First-principles data

PBE run on Cu7 In1 O4 [P2/m] (remark: doubtful: the gap is so narrow that the bands may be inverted) finished: electron effective mass = 0.20 m0
PBE run on Cd2 Se1 Te2 Zn1 [Imm2], +3% biaxial strain in the (100) plane, other dimensions held finished: strain energy per atom = 15.70 meV per atom, mean in-plane stress (negative in compression) = 2.480 GPa
PBEsol run on Cd1 Mg1 S1 Se1 [Pmm2], +1% uniaxial strain along [010] finished: strain energy per atom = 0.338 meV per atom, tension-positive uniaxial stress = 0.459 GPa
PBEsol run on niobium phosphide [I41md], +0.5% biaxial strain in the (001) plane finished: strain along the (001) plane normal = -0.412 %
PBE run on Mg5 O6 Zn1 [C2/m], +1.5% shear strain between [001] and [010] finished: hole effective mass mh* harmonically averaged over directions = 1.703 m0
MACE-MPA-0 (machine-learned potential) run on W5Co3Pt2 [P4/mmm] finished: second-order elastic constant C44 = 153.2 GPa
LDA run on Sr3ZrTi2O9 [Cmmm], -1.5% biaxial strain in the (001) plane finished: computed electronic band gap = 2.12 eV
LDA run on TiSi3O8 [C2/m], +1.5% biaxial strain in the (010) plane finished: hole effective mass mh* harmonically averaged over directions = 1.676 m0
PBE run on Co1 Cu1 Hf4 [C2/m], -1.5% uniaxial strain along [010] finished: magnetic moment = 0.13 Bohr magnetons per atom
LDA run on silica [C2221] finished: εs = 4.0 [measured: SiO2 (amorphous, silica glass): static permittivity = 3.8 (298 K)]
rev-vdW-DF2 run on O2 Sn1 Zn1 [P4mm] finished: electron effective mass = 0.34 m0
rev-vdW-DF2 run on Mo4 Se1 Te7 [Pm], -1.5% biaxial strain in the (001) plane (remark: doubtful) finished: hole effective mass mh* harmonically averaged over directions = 0.809 m0, strain energy per atom = 5.780 meV per atom
PBE run on Ti2SiGe [P2/m], -1.5% biaxial strain in the (001) plane finished: density of states within about 0.2 eV of the Fermi energy = 0.556 states/eV per atom, strain energy per atom = 4.367 meV per atom, mean in-plane stress (negative in compression) = -2.863 GPa
PBE run on Mo1 S2 Se6 W3, ultrathin sheet, +3% biaxial strain in its plane (remark: doubtful) finished: ionization potential (IP) = 5.14 eV
MACE-MPA-0 (machine-learned potential) run on C1 La1 N1 [C2/m] finished: E_f = -0.58 eV per atom
PET-OMat-S+D3(BJ) (machine-learned potential) run on Al1 Se3 Y1 [P63/mmc] finished: relative energy vs. the Imma polymorph = -15.76 meV per atom